Simulation summary

Calculations on In replacing Pt (InPt) (next to 6 Te) in mitrofanovite Pt3Te4 (sublattice concentration 1/12) with DFT-PBEsol yield a DOS within ~0.4 eV of E_F of 0.385 states/eV per atom.

Calculations on V2GaC MAX phase with HSE12s yield a DOS within ~0.4 eV of E_F of 0.450 states/eV per atom.